Simulation summary

PtNi4 (space group I4/m), (001) plane strained biaxially by +2.4% / PBEsol+SOC / average DOS within approximately ±0.2 eV of the Fermi level: 1.596 states/eV per atom / largest on-site spin moment: 0.617 μ_B / maximum magnitude of the site-projected orbital moment: 0.105 μ_B
Au2Al (space group P63/mmc) / BEEF-vdW / average DOS within approximately ±0.2 eV of the Fermi level: 0.258 states/eV per atom
CrRu2MgZn (space group Pmmn) / GGA-PBEsol (remark: without LO-TO splitting) / highest optical phonon frequency at Γ: 352 cm^-1
Rb3KCu2As2 (space group Pm) / PET-MAD-S 1.6+D3(BJ) (machine-learned potential) / ΔHf: -0.43 eV per atom
Sr2Pt3CdSb4 (space group P-4m2) / HISS+SOC / average DOS within approximately ±0.2 eV of the Fermi level: 0.213 states/eV per atom
TiCuAgF8 (space group P3m1), 12 GPa / r²SCAN / computed band gap Eg: 0.00 eV
La (space group Im-3m) / r2SCAN+rVV10 / average DOS within approximately ±0.2 eV of the Fermi level: 2.796 states/eV per atom / average electron speed at the Fermi level: 2.899 10⁵ m/s
Be2CuInTe4 (space group I-42m) / DFT-LDA / V/N: 24.8 Å³/atom
1T-NbTe2 (space group P-3m1), -2.4% uniaxial strain along [11-20] / r²SCAN / average DOS within approximately ±0.2 eV of the Fermi level: 0.619 states/eV per atom / average electron speed at the Fermi level: 4.676 10⁵ m/s
ordered Cd0.75Hg0.25S0.75Te0.25 (space group P3m1), 4 GPa / r²SCAN / V/N: 26.2 Å³/atom
ordered W0.5Mo0.5S0.5Se1.5 (space group Pm) / GFN1-xTB (tight binding) (remark: doubtful: it relaxed to a cell whose proportions differ from the given one's by over 8%) / V/N: 18.7 Å³/atom
Au5Al (space group P4/mmm) / PET-OMat-S (machine-learned potential) (remark: doubtful: it relaxed to a cell whose proportions differ from the given one's by over 8%) / ΔHf: -0.16 eV per atom